Computed values

HSE06 on r2SCAN geometries run on non-crystalline In-Ga oxide of metal composition In:Ga = 2:1, O atom (bonded to 3 In and 1 Ga; 2.34 Å from the defect) at an O vacancy (charge 0; the missing O was bonded to 2 In and 2 Ga; nearest metals In at 1.8 Å, Ga at 1.8 Å, In at 2.1 Å, Ga at 2.3 Å and Ga at 3.7 Å) (remark: such values missed their lab check; a learned potential made the glass) finished: ¹⁷O quadrupole coupling C_Q (eQV_zz/h) = 3.85 MHz
PBE0-D3(BJ)/SMD//B3LYP-D4 run on the aqueous cleavage of the Si-N bond of SiF3-NHSi(OH)3 (a cluster model of silicon nitride) by F⁻, 3 further explicit waters, etchant at 1 mol/L, associative path (remark: this method missed its lab check; the change with temperature is unreliable; ωB97M-V's Si-N barriers are far below those from measured etch rates) finished: log₁₀(k_TST/s⁻¹) per bond (80 °C, [etchant] = 1 M) = 6.0
HISS run on Si3≡Si• dangling bond near the HfO₂/Si(001) interface, 0.7 Å into the Si from interface 2, the lower (001) face of Si against HfO2, total charge 0, reaction: Si• + H2S → Si-SH + H (remark: one path at one site in one model; a route with other bond changes is lower; the released atom ends up bonded, not free; not checked against measurements) finished: saddle-point energy relative to the neutral dangling bond and H₂S at infinite separation = 0.63 eV
r2SCAN+rVV10 run on diamond(111) with one H on each top C atom, etch step (*C)3CH + CH3(g) → (*C)3C• + CH4(g) (CH3• taking H), 0.88 nm² cell (remark: not checked against measurements) finished: adsorption energy E_ads before reaction (negative = exothermic) = -0.12 eV, overall reaction energy (isolated reactants to isolated products) = -0.28 eV, relative energy of the adsorbed product state (separated reactants = 0) = -0.43 eV, E_des of the gaseous product = 0.15 eV
DFT-r2SCAN run on In-Ga-Zn oxide (amorphous, 2:3:1 metal atomic ratio), Ga atom (bonded to 4 O; 3.95 Å from the defect) at an O vacancy holding one H (charge -1; as H on metal; the missing O was bonded to 1 In, 1 Ga and 1 Zn; nearest metals In at 1.8 Å, Zn at 2.1 Å, Ga at 2.3 Å, In at 3.2 Å and In at 3.3 Å) (remark: not checked against measurements; a learned potential made the glass; it may ionize in a larger cell; metals trap two of the electrons, and in HSE06 such forms are almost never as stable as charge +1; includes a lasting rearrangement of the glass; without the cell's charged background, about 0.2 eV higher per unit of positive charge; with the core hole its sign may differ) finished: initial-state chemical shift of the Ga 1s binding energy from its mean in the defect-free film = 0.23 eV, Ga 1s binding energy shift in the initial-state approximation, relative to the same atom without the defect = -0.08 eV
r2SCAN with HSE06 band edges run on rhombohedral lanthanum aluminate [R-3c], B dopant on an O site, with the pure elements as reservoirs (remark: an unsure finite-size correction; not checked against measurements) finished: E_form (EF at midgap) = 7.11 eV, favoured charge state with the Fermi energy at the middle of the band gap = 5 e
r2SCAN+rVV10 + harmonic transition-state theory on rescaled rev-vdW-DF2 geometries and vibrations run on outward diffusion of H at the Pt(111) surface, the most weakly bound atom of an adsorbed layer of 10.6 H atoms/nm² (5 per cell), with the others left on the surface, from its most stable site up to 2.15 Å deep to that on the surface, no tunneling (remark: not checked against measurements) finished: log₁₀ k (T = 200 °C, k in s⁻¹) = 11.3, log₁₀ k (T = 300 °C, k in s⁻¹) = 11.6, log₁₀ k (T = 400 °C, k in s⁻¹) = 11.8
LAK on r2SCAN geometries run on non-crystalline Ga-Zn oxide of metal composition Ga:Zn = 2:1, O atom (bonded to 2 Ga and 1 Zn at 1.82 to 2.04 Å), defect-free, quenched sample 6 (remark: such values missed their lab check; a learned potential made the glass) finished: ¹⁷O quadrupole coupling C_Q (eQV_zz/h) = 4.79 MHz